TaMoReSe6 (space group Cm)
functional: r2SCAN+D3(BJ)
hole effective mass (harmonic mean over directions): 1.155 mₑ